Simulation summary

Compound & Space group & Method & Magnetization M [μB/atom] \\
\hline
rhombohedral Cu2RhBa & R3m & r²SCAN & 0.00 \\